beta-Si3N4, O at an interstitial site neighboring O at an interstitial site, spin-1/2 center with charge -1 and roughly C1 symmetry; r2SCAN on HSE06 geometries; combined contribution of all nitrogen atoms to the net spin magnetisation 0.88 electrons; combined contribution of all oxygen atoms to the net spin magnetisation 0.08 electrons; combined contribution of all silicon atoms to the net spin magnetisation 0.04 electrons